Q: What does LDA give for the tetragonal Mg$_5$In$_2$Ga(2 1 1) surface [I4/mcm]?
A: The surface energy is 0.73 J/m2.

Q: What does PBEsol give for the hexagonal Hf$_4$Be$_4$AlGe$_3$(21$\bar{3}$1) surface [P$\bar{6}$m2]?
A: The surface energy is 2.20 J/m2.

Task: estimate the r2SCAN result for the cubic Ca$_2$InPb(3 3 1) surface [Fm$\bar{3}$m].
Answer: surface energy 0.62 J/m2

Task: estimate the r2SCAN result for the hexagonal ThS(10$\bar{1}$1) surface [P6$_3$/mmc].
Answer: surface energy 1.11 J/m2

Task: estimate the PBEsol result for the (221) surface of VWTc2 [Fm-3m].
Answer: surface energy 3.37 J/m2

Task: estimate the r2SCAN result for the (01-15) surface of Ca3La3In2 [R-3m].
Answer: surface energy 0.75 J/m2

Q: What does r2SCAN give for the tetragonal PdPt$_7$S$_8$(1 1 1) surface [P$\bar{4}$] (remark: may be polar)?
A: The surface energy is 1.18 J/m2.

Q: What does r2SCAN+rVV10 give for the tetragonal ordered Cd$_{0.5}$Zn$_{0.5}$Te(1 0 2) surface [I$\bar{4}$2d]?
A: The surface energy is 0.40 J/m2.

Q: What does r2SCAN give for the tetragonal Zr$_2$CoCuGe$_2$(1 1 2) surface [I$\bar{4}$2d] (spin-restricted)?
A: The surface energy is 1.93 J/m2.

Q: What does r2SCAN give for the monoclinic YTiTaO$_6$(1 1 1) surface [P2/m]?
A: The surface energy is 0.91 J/m2.

Task: estimate the r2SCAN result for the tetragonal HgAl$_2$SiP$_4$(1 1 0) surface [I$\bar{4}$2m].
Answer: surface energy 0.89 J/m2

Task: estimate the PBEsol result for the (104) surface of ZnSc4Ge3O4 [P-4m2].
Answer: surface energy 1.10 J/m2

Task: estimate the r2SCAN+rVV10 result for the trigonal BeGaAsTe(10$\bar{1}$0) surface [P3m1].
Answer: surface energy 0.66 J/m2

Q: What does r2SCAN give for the hexagonal IrBO$_3$(10$\bar{1}$0) surface [P6$_3$/m]?
A: The surface energy is 1.15 J/m2.

Q: What does r2SCAN+rVV10 give for the (110) surface of PbTe3 [P4/mmm]?
A: The surface energy is 0.33 J/m2.

Task: estimate the r2SCAN result for the fluorite-type PtAl$_2$(2 1 1) surface [Fm$\bar{3}$m].
Answer: surface energy 1.63 J/m2

Task: estimate the r2SCAN result for the rhombohedral ScZr$_7$Ru(22$\bar{4}$3) surface [R3].
Answer: surface energy 1.69 J/m2

Task: estimate the r2SCAN result for the cubic Ta$_6$PtAl(2 2 1) surface [Pm$\bar{3}$].
Answer: surface energy 2.57 J/m2

Q: What does r2SCAN+rVV10 give for the monoclinic ordered In$_{0.8}$Ga$_{0.2}$N(1 0 $\bar{2}$) surface [P2$_1$]?
A: The surface energy is 1.69 J/m2.

Task: estimate the r2SCAN+rVV10 result for the (01-13) surface of CdSn4Te5 [P3m1].
Answer: surface energy 0.37 J/m2

Q: What does r2SCAN+rVV10 give for the orthorhombic InAl$_2$Sb$_3$(0 1 0) surface [Amm2]?
A: The surface energy is 0.63 J/m2.

Q: What does r2SCAN give for the trigonal Tl$_2$AgInSb$_2$Te$_2$Se$_4$(10$\bar{1}$2) surface [P$\bar{3}$m1] (remark: perhaps lowered by a distortion)?
A: The surface energy is 0.28 J/m2.

Q: What does r2SCAN give for the orthorhombic BeGa$_4$S$_7$(1 1 0) surface [Imm2]?
A: The surface energy is 0.59 J/m2.

Task: estimate the r2SCAN+U result for the monoclinic NiCr$_2$O$_7$(0 0 1) surface [P2$_1$/c].
Answer: surface energy 0.24 J/m2